gaseous InMeF2, name: difluoro(methyl)indium by binary-encounter-Bethe (BEB) theory on G0W0 levels//ωB97X-D3(BJ) (remark: this method missed its lab check) → maximum total electron-impact ionization cross section 9.43 Å²
wurtzite GaN (P63mc), Os on Ga's site, charge 0, spin 1/2, about Cs symmetry, nucleus: Os with 4 N at 1.98 to 2.07 Å, part of the defect and with the most spin by r2SCAN on HSE06 geometries → spin-up minus spin-down electron count in the atom's Voronoi cell 0.596 electrons
zero-bias MIM junction of FE HfO2(001) (Pca2_1) with W(110) on both sides, 8 cation planes thick, bcc W strained to fit the film, abrupt single-domain model, polarization counted from cubic fluorite, with 1/2 N added for each outermost cation at its top interface by RPBE on r2SCAN+rVV10 geometries (remark: not checked against measurements) → up-minus-down polarization difference in n-type SBH, averaged over both electrodes -0.25 eV, net energy change on reversing the polarization from down to up 0.07 J/m²
Cl transfer to the surface (SiH3Cl* → SiH3* + Cl*) on the Si-terminated NbSi2(10-12) slab with a preadsorbed Br layer of 6.5 atoms nm⁻², 1.53 nm² cell by optB88-vdW//rev-vdW-DF2 (remark: the same calculation in rev-vdW-DF2 missed its lab check on clean surfaces' barriers; the surface itself rearranges; only an estimate, as no saddle converged; it binds differently on the clean surface) → ΔEa,app (covered − clean), with gas-phase reference states 1.35 eV
beta-YF3, P interstitial defect, with the pure elements as reservoirs by rev-vdW-DF2 with HSE06 band edges (remark: a lower state may be missing; not checked against measurements) → midgap formation energy 5.95 eV, favoured charge state with the Fermi energy at the middle of the band gap 1 e
monoclinic ZrO2, complex of Y substituting for Zr and N substituting for O, charge +3, spin 1/2, on the O site with 3 Zr at a mean 2.09 Å, about C1 symmetry, nucleus: O with 1 N at 1.34 Å and 3 Zr at 2.28 to 2.58 Å, 1.34 Å from the atom with the most spin by DD-PBE0 on HSE06 geometries → isotropic hyperfine parameter a for ¹⁷O -19.8 MHz, A_dip(¹⁷O) (A∥ = A_iso + 2A_dip) -32.7 MHz, nuclear quadrupole coupling constant of ¹⁷O -11.4 MHz, spin-up minus spin-down electron count in the atom's Voronoi cell 0.175 electrons
ZrHfO4 (Pc, #7), complex of a H interstitial defect and W substituting for Hf, polar orthorhombic phase, Hf and Zr in alternate (001) planes, charge -1, C1 symmetry, atom: the defect's H, with 1 W, 2 O and 1 Zr as neighbours by r²SCAN → highest local vibrational mode (LVM) frequency with only this atom allowed to move 1903 cm⁻¹, ν̃_E (intermediate-stiffness axis, all other atoms fixed) 1470 cm⁻¹, Einstein-oscillator wavenumber ν̃_E for one atom vibrating along its axis of smallest force constant in an otherwise rigid lattice 900 cm⁻¹
F on O's site in amorphous In-Zn oxide (In:Zn = 1:3), charge +1, as a fluoride ion, with F bonded to Zn at 2.05 Å, Zn at 2.11 Å, In at 2.24 Å by r²SCAN (remark: a learned potential made the glass) → highest harmonic vibrational frequency of the defect atoms (host fixed) 364 cm⁻¹, AIM charge q(F) of that atom -0.80 e
alpha-Al2O3 (R-3c), Hf on Al's site next to interstitial O, charge +2, spin 1/2, about C1 symmetry, nucleus: O with 1 O at 1.35 Å and 3 Al at 1.90 to 2.14 Å, 1.35 Å from the atom with the most spin by PBEsol on HSE06 geometries → isotropic hyperfine parameter a for ¹⁷O -6.45 MHz, A_dip(¹⁷O) (A∥ = A_iso + 2A_dip) -26.1 MHz, nuclear quadrupole coupling constant of ¹⁷O -15.2 MHz, spin-up minus spin-down electron count in the atom's Voronoi cell 0.135 electrons
*SiHN(CH3)2 decomposition to *N(CH3)2 + *SiH over the Ni/Si-terminated (010) facet of NiSi (lattice constants b < a < c) by r2SCAN+rVV10//rev-vdW-DF2 (remark: not checked against measurements) → ΔE of reaction with adsorbates at infinite separation 0.18 eV
SiHCl2* on Mo3Si(110) (Si-terminated) with 17.7 Mo per nm² pre-adsorbed, 1.35 nm² cell by optB88-vdW//rev-vdW-DF2 (remark: the same calculation in rev-vdW-DF2 missed its lab check on clean surfaces; an adsorbed state may be short-lived) → formation energy relative to HCl(g), SiH4(g) and H2(g) -4.33 eV, adsorption energy relative to that on the clean surface (positive = destabilized) -1.49 eV
Ga-Zn-O in the amorphous phase (Ga:Zn at. ratio 1:1), H atom (neighbours Zn at 1.62 Å (which has 3 O), Zn at 1.70 Å (3 O); nearest O at 2.59 and 2.84 Å) at an O vacancy holding one H (charge 0; as H on metal; the missing O was bonded to 1 Ga and 2 Zn; nearest metals Zn at 1.6 Å, Ga at 1.9 Å, Zn at 1.9 Å, Ga at 3.3 Å and Ga at 3.4 Å) by r²SCAN (remark: not checked against measurements; a learned potential made the glass; this form is never the stable one in HSE06) → ¹H a_iso 168 MHz, smallest-magnitude eigenvalue of the ¹H hyperfine matrix 165 MHz, ¹H hyperfine interaction along the principal axis of second-strongest coupling 166 MHz, largest-magnitude principal value of the ¹H hyperfine tensor 174 MHz